According to r2SCAN + spin-orbit coupling, CuZnCr4Se8 in F-43m has a spin magnetization of 0.46 T.